Calculations on In3SbBi2 in P3m1 with SevenNet-l3i5 (machine-learned potential) yield a compression modulus of 41 GPa.
Calculations on BaCa2NBi in P4/mmm with PET-OMAD-S (machine-learned potential) yield a compression modulus of 46 GPa.
Calculations on scandium aluminate (ScAlO₃) in R32 with SevenNet-l3i5 (machine-learned potential) yield a compression modulus of 196 GPa. Experiment gives ScAlO3 (orthorhombic perovskite, Pnma) a bulk modulus of 218 GPa (298 K).
Calculations on InGaS₃ in R32 with DFT-PBE yield a compression modulus of 79 GPa.
With PET-OMat-S (machine-learned potential), we obtain for MnFeCo₆Si₈ in R3 a compression modulus of 213 GPa.
Calculations on Al₅Ga₃PAs₇ in Cm with MACE-MPA-0 (machine-learned potential) yield a compression modulus of 78 GPa.
Calculations on W2GeSi3 in Amm2 with DFT-PBEsol yield a compression modulus of 222 GPa.
Calculations on NbRu₃Al₂ in Cmmm with PET-OMat-S (machine-learned potential) yield a compression modulus of 212 GPa.
Calculations on BaAgNiP₂ in I4̄m2 with DFT (LDA) yield a compression modulus of 69 GPa.
Calculations on Ti₂InN₃ in P3̄m1 with DFT-PBEsol yield a compression modulus of 246 GPa.
With PET-OMat-S (machine-learned potential), we obtain for Sc₄Au₄Sn₃Ge in P4̄3m a compression modulus of 90 GPa.
With DFT-PBEsol, we obtain for CdZn₃O₄ in Cm a compression modulus of 133 GPa.